Computed values

When a substitutional O impurity at the N site (O_N) (site 1 of 2) in Ga3N2As (space group P3m1) (1/8 substitution) is calculated with WC, the density of states within about 0.4 eV of the Fermi level is 0.163 states/eV per atom.

We ran DFT-LDA on a substitutional N impurity at the C site (N_C) (next to 6 Mo) in Mo2NbTaC2 (space group P3m1) (25% N doping) and found that its density of states within about 0.4 eV of the Fermi level is 0.480 states/eV per atom.

When CdPt6Li (space group P4/mmm) is calculated with DFT (PBEsol), the density of states within about 0.4 eV of the Fermi level is 0.709 states/eV per atom.

We ran DFT (PBEsol) on NbTaO4 (space group Pmmm) and found that its density of states within about 0.4 eV of the Fermi level is 0.424 states/eV per atom.

When TiNi3-type ThPd3 (space group P63/mmc) is calculated with DFT (PBEsol), the density of states within about 0.4 eV of the Fermi level is 0.225 states/eV per atom.

We ran DFT (PBE) on a neutral Hf-site vacancy (V_Hf) in rock-salt HfC (32-site supercell) and found that its density of states within about 0.4 eV of the Fermi level is 0.241 states/eV per atom.

We ran DFT (PBE) on MoGeSi (space group Pmn2_1) and found that its density of states within about 0.4 eV of the Fermi level is 0.119 states/eV per atom.

We ran DFT (PBEsol) on Hf6C5N (space group C2/m) and found that its density of states within about 0.4 eV of the Fermi level is 0.147 states/eV per atom.

We ran DFT (PBE) on a neutral Ge-site vacancy (V_Ge) in L12 Fe3Ge (32-site supercell) and found that its density of states within about 0.4 eV of the Fermi level is 0.723 states/eV per atom, its spin polarisation near the Fermi level is -38.77 %, its net spin moment of the cell is 54.09 μB and its largest spin moment on one atom is 2.351 μB.

We ran DFT (PBEsol) on a substitutional B impurity at the C site (B_C) in NbTiCN (space group P3m1) (25% B doping) and found that its density of states within about 0.4 eV of the Fermi level is 0.713 states/eV per atom.

When Ge substituting for Si in Co2HfSi2 (space group I4/mmm) (1 in 10) is calculated with PW91, the density of states within about 0.4 eV of the Fermi level is 0.555 states/eV per atom.

When a substitutional O impurity at the C site (O_C) (next to 4 Hf and 2 Ta) in Ta2HfC3 (space group I4/mmm) (1/15 substitution) is calculated with r2SCAN+D3(BJ), the density of states within about 0.4 eV of the Fermi level is 0.253 states/eV per atom.

When a substitutional Al impurity at the Si site (Al_Si) in MoSiAs (space group P4/nmm) (1/8 substitution) is calculated with PW91, the density of states within about 0.4 eV of the Fermi level is 0.530 states/eV per atom.

When a substitutional As impurity at the S site (As_S) (site 2 of 3) in Pt2S3Te (space group P3m1) (1/12 substitution) is calculated with MS2, the density of states within about 0.4 eV of the Fermi level is 0.251 states/eV per atom.

We ran r2SCAN meta-GGA on HfZr2N3 (space group P-3m1) and found that its density of states within about 0.4 eV of the Fermi level is 0.314 states/eV per atom.

When NbTiZrN3 (space group C2) is calculated with DFT (PBEsol), the density of states within about 0.4 eV of the Fermi level is 0.408 states/eV per atom.

When VTi2ZrHfN5 (space group Imm2) is calculated with r2SCAN meta-GGA, the density of states within about 0.4 eV of the Fermi level is 0.418 states/eV per atom, the spin polarisation near the Fermi level is 10.76 % and the largest spin moment on one atom is 1.404 μB.

We ran optB88-vdW on a neutral Sb-site vacancy (V_Sb) in BiBa2Sb2 (space group C2/m) (25-site supercell) and found that its density of states within about 0.4 eV of the Fermi level is 0.291 states/eV per atom.

We ran r2SCAN+rVV10 on a neutral S vacancy (site 2 of 2) in GeSSe (space group P3m1) (24-atom cell) and found that its density of states within about 0.4 eV of the Fermi level is 0.168 states/eV per atom.

We ran WC on Ba2FeTaO6 (space group P4/mmm) (remark: not the ground state) and found that its density of states within about 0.4 eV of the Fermi level is 0.198 states/eV per atom, its spin polarisation near the Fermi level is -45.32 % and its largest spin moment on one atom is 3.367 μB.

When B2 AlSc (space group Pm-3m) is calculated with DFT-LDA, the density of states within about 0.4 eV of the Fermi level is 0.501 states/eV per atom.

When a substitutional Nb impurity at the Mo site (Nb_Mo) in RuMo (space group P-6m2) (1/18 substitution) is calculated with r2SCAN+rVV10, the density of states within about 0.4 eV of the Fermi level is 0.904 states/eV per atom.

We ran DFT (PBE) on Al12MoWZr2 (space group Pmmm) and found that its density of states within about 0.4 eV of the Fermi level is 0.341 states/eV per atom.

We ran PBEsol+SOC on Nb substituting for Zr (next to 3 C and 3 N) in ScZr2CN2 (space group P3m1) (25% Nb) and found that its density of states within about 0.4 eV of the Fermi level is 0.245 states/eV per atom.